Computed values

tetragonal lanthanum oxychloride, (1 0 3) surface, terminated by Cl over LaO, from the bulk band edges by r2SCAN meta-GGA => ionization potential 6.41 eV
MgCd2ZnTe4 (I-4, No. 82), (0 0 1) surface, terminated by Cd (out of MgCd) over 2 Te, from the bulk band edges by r2SCAN+rVV10 => ionization potential 5.42 eV
chromium(III) fluoride (R-3c, No. 167), (11-20) surface, terminated by 2 F over F, from the bulk band edges by HSE06 hybrid DFT => ionization potential 10.22 eV
Sc3MoO6 (R-3), (11-23) surface, ending in half a plane of O over half a plane of Mo, half a plane of O and O, from the bulk band edges by r2SCAN+U => ionization potential 5.10 eV
CuNbO3F (P-1), (010) surface, ending in O over Cu, from the bulk band edges by r2SCAN meta-GGA => ionization potential 7.35 eV
MgCd2ZnSe4 (I-4, No. 82), (1 1 0) surface, terminated by Se over MgCd, from the bulk band edges by r2SCAN+rVV10 => ionization potential 6.05 eV
magnesium fluoride (Pbcn, No. 60), (1 1 0) surface, terminated by F over Mg, from the bulk band edges by HSE06 hybrid DFT => ionization potential 10.85 eV
delafossite-type copper tantalum nitride, (01-12) surface, terminated by N over CuTa, from the bulk band edges by HSE06 hybrid DFT => ionization potential 5.59 eV